| compound | symmetry | functional | mean electron mass [m_e] |
|---|---|---|---|
| AgVO$_{2}$(SeO$_{3}$) | Pbcm, No. 57 | r2SCAN | 1.10 |
| K$_{2}$NbCl$_{4}$F$_{2}$ | C2/m, No. 12 | r2SCAN+rVV10 | 12.00 |
| LiTl$_{2}$PaSe$_{4}$ | P2/m, No. 10 | r2SCAN+rVV10 | 3.80 |
| Ra$_{3}$CdNb$_{2}$O$_{9}$ | P$\bar{3}$m1, No. 164 | r2SCAN | 1.80 |